| compound | space group | system | functional | remark | result |
|---|---|---|---|---|---|
| a-Al₂O₃ slab with 7.2 surface OH per nm² | - | reaction OH* + phenol → OPh* + H2O, cell footprint 1.11 nm² | ωB97M-V//r2SCAN+rVV10 | not checked against measurements; one patch of a glass that a learned potential made; the slab has a lower form | reaction energy (from the separated reactants to the adsorbed products) -0.81 eV |
| LiRuGa₂ | Fm3̄m | r2SCAN-relaxed structure | HSE | - | ballistic conductance per area (across the (001) plane) 0.865 ×10¹⁵ S/m²; ballistic conductance per area (across the (110) plane) 0.859 ×10¹⁵ S/m²; ballistic conductance per area (across the (111) plane) 0.851 ×10¹⁵ S/m² |
| gas-phase reaction AsH2(tBu) + NH3 → AsH2(NH2) + isobutane | - | - | CCSD(T)//PBE0-D3(BJ) | not checked against measurements; the barrier from the reactants' complex may be much higher | activation enthalpy at 298 K (one step, from separated reactants) 273.9 kJ/mol |
| an isolated pair of neutral Br and Ta atoms | - | lowest electronic state found, relative to the separate atoms | scalar-relativistic PBE0 | not checked against measurements; lacks spin-orbit coupling, which matters here | interaction energy (1.8 Å apart) 2.391 eV; interaction energy (2 Å apart) -1.849 eV; interaction energy (2.2 Å apart) -3.481 eV |
| the reaction CH3CH2CH2N(CH3)CH3* → CH3CHCH2N(CH3)CH3* + H* on Ni/Si-terminated NiSi(111) | - | - | harmonic transition-state theory on RPBE//rev-vdW-DF2 | - | log10 of the forward rate constant in s⁻¹ (200 °C) -2.2; log10 of the forward rate constant in s⁻¹ (300 °C) 0.3; log10 of the forward rate constant in s⁻¹ (400 °C) 2.1; log10 of the backward rate constant in s⁻¹ (300 °C, per site at unit coverages) -3.0; log10 of the reaction probability per collision from the gas (300 °C) -16.9 |
| bare Ta(110) surface | - | reaction MoCl5 → MoCl4* + Cl*, 1.23 nm² supercell, gas pressure 10 Pa | transition-state theory on optB88-vdW//r2SCAN+rVV10 | r2SCAN+rVV10 missed its lab check on sticking probabilities; a lower, reacted state exists; no saddle was found; the path is probably at a poor site | log10 of the forward rate per site in s⁻¹, ignoring the reverse reaction (250 °C) 4.1 |
| Ru(0001), with a quarter layer of O in hcp hollows (2×2) | - | C atom (in C14H17Ru; bonded to H, 2 C and Ru; one of 7 alike) of the adsorbed product of the step Ru(EtCp)2 → C14H17Ru* + H* (Ru(EtCp)2 dissociates at a C-H bond of an ethyl's CH3), coverage 0.99 per nm² | r2SCAN on r2SCAN+rVV10 geometries | the product may have lower forms | Bader charge of C (ground state) -0.19 e; Bader charge of C (with the core hole, counting its charge) -1.23 e; adsorbate's gain of Bader electrons with the core hole (which overstates the charge transfer) 0.49; range of the initial-state C 1s shifts over the like atoms (highest less lowest) 0.14 eV |
| β-Si₃N₄(0001) substrate with reactive-site densities of 6.0 NH₂/nm² and 6.0 NH/nm² | - | reaction N-SiH2I* + NH3 → N-SiH2(NH2)* + HI (co-reactant's ligand exchange; following N-H* + SiH2I2 → N-SiH2I* + HI; the grafted Si is bonded to one NH of the surface), cell cross-section 1.50 nm² parallel to the surface | transition-state theory on RPBE//r2SCAN+rVV10 | r2SCAN+rVV10 missed its lab check on barriers; the products lie above the transition state | log10 of the rate of crossing the barrier in s⁻¹ (from the gas at 1 Torr, per free site, 100 °C) -5.4; log10 of the rate of crossing the barrier in s⁻¹ (from the gas at 1 Torr, per free site, 200 °C) -3.9; log10 of the rate of crossing the barrier in s⁻¹ (from the gas at 1 Torr, per free site, 300 °C) -2.8; log10 of the rate of crossing the barrier in s⁻¹ (from the gas at 1 Torr, per free site, 400 °C) -2.1 |